Within r²SCAN+rVV10, PuSe6Tl3U2 [C2/m, #12] is found to have a saturation magnetization of 0.36 T.